formula & symmetry & theory & remark & result \\
\hline
Cd$_2$Zn$_2$S$_3$Se & No. 6 & DFT-r2SCAN & - & hole conductivity effective mass (directional harmonic mean) 0.409 mₑ \\
magnesium indium aluminum oxide MgInAlO$_4$ & No. 160 & DFT-PBEsol & - & hole conductivity effective mass (directional harmonic mean) 2.582 mₑ; Voigt–Reuss–Hill shear modulus 67.35 GPa; Young's modulus E in the Hill approximation 178.0 GPa; single-crystal elastic constant C11 255.2 GPa; single-crystal elastic constant C12 131.9 GPa \\
magnesium lead titanium oxide MgPbTi$_2$O$_6$ & No. 25 & DFT (LDA) & doubtful & hole conductivity effective mass (directional harmonic mean) 1.427 mₑ \\
Ca2Al2O5 & Fmmm & SCAN+rVV10 & doubtful & hole conductivity effective mass (directional harmonic mean) 1.267 mₑ \\